Calculated properties

Crystal; Symmetry; Case; Method; Result
Pd2CoTi3Ge3; Amm2; +1% biaxial strain in the (001) plane; r2SCAN; "density of states within about 0.2 eV of the Fermi level 0.750 states/eV per atom; energy relative to the unstrained cell 2.221 meV/atom; mean in-plane stress, positive in tension 2.472 GPa"
bcc tin; Im-3m; at 3 GPa; HSE03; "density of states within about 0.2 eV of the Fermi level 0.507 states/eV per atom; mean Fermi velocity 16.92 10⁵ m/s"
HgCs2F6; Fm-3m; -; LDA; density of states within about 0.2 eV of the Fermi level 1.004 states/eV per atom
Al2ScBP4; Imm2; -; LDA; density of states within about 0.2 eV of the Fermi level 0.245 states/eV per atom
PdPt5Nb4; P4/mmm; -; HSE06; density of states within about 0.2 eV of the Fermi level 0.469 states/eV per atom
MoNi3; Pmmn; -; PBEsol; density of states within about 0.2 eV of the Fermi level 0.797 states/eV per atom
ZnRh3Ca2; R-3m; +2% uniaxial strain along [0001], other dimensions held; WC; density of states within about 0.2 eV of the Fermi level 0.970 states/eV per atom
NiPt2Nb; I4/mmm; on the lattice of HfPt2Ni; PBEsol; "density of states within about 0.2 eV of the Fermi level 0.511 states/eV per atom; mean Fermi velocity 4.186 10⁵ m/s; shear modulus (Hill average) 103.5 GPa; Young's modulus (Hill average) 268.4 GPa; elastic constant C11 308.3 GPa; elastic constant C12 175.2 GPa"